Computed values

## Sr2CoWS6 (Fm-3m), at 8 GPa
PBE results
remark: doubtful
density of states within about 0.2 eV of the Fermi level: 0.356 states/eV per atom
spin polarisation near the Fermi level: 16.57 %

## iridium monosilicide (IrSi) (Pm$\bar{3}$m, #221), lattice fixed to that of CoSi
r2SCAN results
calculated band gap: 0.0 eV